Simulation summary

gas-phase ionizing electron–VCl3(NiPr2) collision yielding Cl + VCl2(NiPr2)⁺ + 2e with the ion in a rearranged structure by PBE0-D3(BJ)//ωB97X-D3(BJ) (remark: not checked against measurements; a ground state's spin is unsure) -> thermochemical threshold at 0 K 10.90 eV
gas-phase dissociative ionization e⁻ + Cu(acac)(PMe3) → Cu(PMe3)⁺ + acac + 2 e⁻, acac: acetylacetonato by B2GP-PLYP-D3(BJ)//ωB97X-D3(BJ) (remark: not checked against measurements) -> thermochemical threshold at 0 K 9.66 eV
the gas-phase ion-pair formation e⁻ + Cr(CO)4(SMe2) → Cr(CO)4⁻ + Me2S⁺ + e⁻ by B2GP-PLYP-D3(BJ)//ωB97X-D3(BJ) (remark: not checked against measurements; spin-contaminated) -> thermochemical threshold at 0 K 8.62 eV
gas-phase dissociative electron attachment e⁻ + V(NHMe)4 → V(NHMe)3 + NHMe⁻ by r2SCAN-D4//ωB97X-D3(BJ) (remark: not checked against measurements) -> thermochemical threshold at 0 K 2.99 eV
gas-phase dissociative electron attachment e⁻ + Co(EtCp)(OH) → Co(OH)⁻ + EtCp by B2GP-PLYP-D3(BJ)//ωB97X-D3(BJ) (remark: not checked against measurements) -> thermochemical threshold at 0 K 2.40 eV
gas-phase dissociative ionization e⁻ + LaCl2(OtBu) → LaCl(OtBu) + Cl⁺ + 2 e⁻ by CCSD(T)//ωB97X-D3(BJ) (remark: not checked against measurements) -> thermochemical threshold at 0 K 18.16 eV
gas-phase dissociative electron attachment e⁻ + PtCp2 → PtCp + Cp⁻ by B2GP-PLYP-D3(BJ)//ωB97X-D3(BJ) (remark: not checked against measurements) -> thermochemical threshold at 0 K 1.89 eV
gas-phase dissociative ionization e⁻ + SiI(OMe)3 → SiI(OMe)2⁺ + OCH3 + 2 e⁻ by CCSD(T)//ωB97X-D3(BJ) (remark: not checked against measurements) -> thermochemical threshold at 0 K 11.68 eV
gas-phase dissociative electron attachment e⁻ + Co(CO)2(NO)(py) → Co(CO)(NO)(py)⁻ + CO, py: pyridine by r2SCAN-D4//ωB97X-D3(BJ) (remark: not checked against measurements; the double hybrid and the other functionals disagree) -> thermochemical threshold at 0 K 0.34 eV
the gas-phase ion-pair formation e⁻ + Co(CO)2(NO)(thf) → Co(CO)2(NO)⁻ + THF⁺ + e⁻, thf: tetrahydrofuran by ωB97M-V//ωB97X-D3(BJ) (remark: not checked against measurements; spin-contaminated) -> thermochemical threshold at 0 K 8.42 eV
gas-phase dissociative ionization e⁻ + TaCl4(hfac) → TaCl4⁺ + hfac + 2 e⁻, hfac: hexafluoroacetylacetonato by r2SCAN-D4//ωB97X-D3(BJ) (remark: not checked against measurements) -> thermochemical threshold at 0 K 11.33 eV
gas-phase ion-pair formation e⁻ + NbO(OH)(OiPr)2 → NbO(OH)(OiPr)⁻ + OiPr⁺ (rearranged) + e⁻ by B2GP-PLYP-D3(BJ)//ωB97X-D3(BJ) (remark: not checked against measurements) -> thermochemical threshold at 0 K 9.57 eV
the gas-phase dissociative electron attachment e⁻ + SePhCl → SePh + Cl⁻ by r2SCAN-D4//ωB97X-D3(BJ) (remark: not checked against measurements) -> thermochemical threshold at 0 K -1.10 eV
gas-phase dissociative ionization e⁻ + Fe(C2Me2)(CO)4 → Fe(CO)4 + MeC≡CMe⁺ + 2 e⁻, C2Me2: 2-butyne by B2GP-PLYP-D3(BJ)//ωB97X-D3(BJ) (remark: not checked against measurements; the double hybrid and the other functionals disagree; a ground state's spin is unsure; spin-contaminated) -> thermochemical threshold at 0 K 11.82 eV
gas-phase dissociative ionization e⁻ + Sc(iPr)Cl2 → Sc(iPr)Cl + Cl⁺ + 2 e⁻ by B2GP-PLYP-D3(BJ)//ωB97X-D3(BJ) (remark: not checked against measurements) -> thermochemical threshold at 0 K 18.28 eV
gas-phase dissociative attachment (e + ScCl2(NiPr2) → NiPr2 + ScCl2⁻) by r2SCAN-D4//ωB97X-D3(BJ) (remark: not checked against measurements) -> thermochemical threshold at 0 K 2.48 eV
the gas-phase ion-pair formation e⁻ + InMe2(NMe2) → InMe2⁻ + NMe2⁺ (rearranged) + e⁻ by PBE0-D3(BJ)//ωB97X-D3(BJ) (remark: not checked against measurements) -> thermochemical threshold at 0 K 7.27 eV
gas-phase dissociative ionization e⁻ + Ta(NMe2)5 → Ta(NMe2)4 + NMe2⁺ (rearranged) + 2 e⁻ by PBE0-D3(BJ)//ωB97X-D3(BJ) (remark: not checked against measurements) -> thermochemical threshold at 0 K 8.60 eV
the gas-phase dissociative ionization e⁻ + TeMe(OtBu) → TeMe⁺ + OtBu + 2 e⁻ by PBE0-D3(BJ)//ωB97X-D3(BJ) (remark: not checked against measurements) -> thermochemical threshold at 0 K 10.41 eV
gas-phase ion-pair formation e⁻ + Ir(CO)(PMe3) → Ir(PMe3)⁻ + CO⁺ + e⁻ by CCSD(T)//ωB97X-D3(BJ) (remark: not checked against measurements; includes a large, rough spin-orbit shift; a ground state's spin is unsure) -> thermochemical threshold at 0 K 15.79 eV
gas-phase dissociative ionization e⁻ + WCl5(OtBu) → WCl5 + OtBu⁺ (rearranged) + 2 e⁻ by PBE0-D3(BJ)//ωB97X-D3(BJ) (remark: not checked against measurements) -> thermochemical threshold at 0 K 8.84 eV
gas-phase dissociative ionization e⁻ + LaH(NMe2)2 → La(NMe2)2 + H⁺ + 2 e⁻ by B2GP-PLYP-D3(BJ)//ωB97X-D3(BJ) (remark: not checked against measurements) -> thermochemical threshold at 0 K 16.36 eV
gas-phase dissociative ionization e⁻ + Rh(iPr-amd)(C2H4) → Rh(iPr-amd) + C2H4⁺ + 2 e⁻, iPr-amd: N,N'-diisopropylacetamidinato by ωB97M-V//ωB97X-D3(BJ) (remark: not checked against measurements; a ground state's spin is unsure; spin-contaminated) -> thermochemical threshold at 0 K 12.04 eV
the gas-phase dissociative ionization e⁻ + Se(NH2)(NHtBu) → Se(NH2) + NHtBu⁺ (rearranged) + 2 e⁻ by ωB97M-V//ωB97X-D3(BJ) (remark: not checked against measurements) -> thermochemical threshold at 0 K 7.07 eV
gas-phase dissociative ionization e⁻ + VCpF → VCp⁺ + F + 2 e⁻ by PBE0-D3(BJ)//ωB97X-D3(BJ) (remark: not checked against measurements) -> thermochemical threshold at 0 K 12.15 eV
the gas-phase dissociative ionization e⁻ + Fe(C6H6)(C4H6) → Fe(C4H6) + C6H6⁺ + 2 e⁻, ligand: butadiene by PBE0-D3(BJ)//ωB97X-D3(BJ) (remark: not checked against measurements; the double hybrid and the other functionals disagree) -> thermochemical threshold at 0 K 10.47 eV
gas-phase ion-pair formation e⁻ + TaCl4(hfac) → TaCl4⁺ + hfac⁻ + e⁻, hfac: hexafluoroacetylacetonato by r2SCAN-D4//ωB97X-D3(BJ) (remark: not checked against measurements) -> thermochemical threshold at 0 K 7.31 eV
the gas-phase ion-pair formation e⁻ + BH(iPr)2 → BH(iPr)⁺ (rearranged) + iPr⁻ + e⁻ by ωB97M-V//ωB97X-D3(BJ) (remark: not checked against measurements) -> thermochemical threshold at 0 K 10.95 eV
the gas-phase dissociative ionization e⁻ + LaH(tBu)2 → LaH(tBu) + tBu⁺ + 2 e⁻ by r2SCAN-D4//ωB97X-D3(BJ) (remark: not checked against measurements) -> thermochemical threshold at 0 K 8.97 eV
the gas-phase dissociative ionization e⁻ + Si(NH2)(NMe2)2 → Si(NH2)(NMe2)⁺ + NMe2 + 2 e⁻ by CCSD(T)//ωB97X-D3(BJ) (remark: not checked against measurements) -> thermochemical threshold at 0 K 9.80 eV
gas-phase ion-pair formation e⁻ + RuH(hfac)(CO)2 → Ru(hfac)(CO)2⁺ + H⁻ + e⁻, hfac: hexafluoroacetylacetonato by PBE0-D3(BJ)//ωB97X-D3(BJ) (remark: not checked against measurements) -> thermochemical threshold at 0 K 10.60 eV
gas-phase dissociative electron attachment e⁻ + InCl2(iPr-amd) → InCl(iPr-amd)⁻ + Cl, iPr-amd: N,N'-diisopropylacetamidinato by ωB97M-V//ωB97X-D3(BJ) (remark: not checked against measurements) -> thermochemical threshold at 0 K 1.88 eV